Calculated properties

tungsten vanadium selenide W$_3$VSe$_8$ in P$\bar{6}$m2, no. 187, under biaxial strain of -1.6% in the (10$\bar{1}$0) plane by r2SCAN+D3(BJ) => density of states within about 0.4 eV of the Fermi level 0.116 states/eV per atom, spin polarisation near the Fermi level -22.42 %, largest spin moment on one atom 1.055 μB
WTaCo8Al2 in P3m1 by HSE => density of states within about 0.4 eV of the Fermi level 0.468 states/eV per atom, spin polarisation near the Fermi level -14.11 %, largest spin moment on one atom 1.982 μB
FeCu2Zn in P4/mmm by HSE12s (remark: doubtful: the run may have ended in a false, metastable or unconverged electronic or spin state) => density of states within about 0.4 eV of the Fermi level 0.286 states/eV per atom, largest spin moment on one atom 3.583 μB
tantalum tungsten selenide TaW$_3$Se$_8$ in P$\bar{6}$m2, no. 187, +2% [11$\bar{2}$0] uniaxial strain by GFN1-xTB (tight binding) => density of states within about 0.4 eV of the Fermi level 0.318 states/eV per atom, energy relative to the unstrained cell 3.490 meV/atom, uniaxial stress, positive in tension 2.957 GPa
Mn16SnGe in C2/m, +3.6% uniaxial strain along [010] by r²SCAN (remark: doubtful: the average over energy may be far from the value at the Fermi level itself, and can even change the other way) => density of states within about 0.4 eV of the Fermi level 1.079 states/eV per atom
Fe11Si in Cmmm by r²SCAN => density of states within about 0.4 eV of the Fermi level 0.589 states/eV per atom, spin polarisation near the Fermi level -42.04 %, largest spin moment on one atom 2.721 μB
intermetallic USn$_3$ in P4/mmm, no. 123, under biaxial strain of +4.5% in the (110) plane, other dimensions fixed by HSE => density of states within about 0.4 eV of the Fermi level 0.451 states/eV per atom, largest spin moment on one atom 2.619 μB
tetragonal Mo$_5$Si$_3$, +0.75% [110] uniaxial strain by r²SCAN => density of states within about 0.4 eV of the Fermi level 0.610 states/eV per atom, energy relative to the unstrained cell 0.895 meV/atom, uniaxial stress, positive in tension 2.801 GPa
Hf7Ga2O6 in C2/m by r²SCAN => density of states within about 0.4 eV of the Fermi level 0.251 states/eV per atom
intermetallic W$_2$Cu$_5$Pt$_7$Au$_2$ in I$\bar{4}$2m, no. 121, fixed W$_2$Cu$_5$Pt$_7$Ni$_2$ cell by GGA-PBEsol => density of states within about 0.4 eV of the Fermi level 0.600 states/eV per atom
Cd2GeSe4 in Aem2 by GGA-PBEsol => density of states within about 0.4 eV of the Fermi level 0.096 states/eV per atom
intermetallic Ag$_9$InSn$_2$ in P$\bar{6}$m2, no. 187 by AM05 => density of states within about 0.4 eV of the Fermi level 0.299 states/eV per atom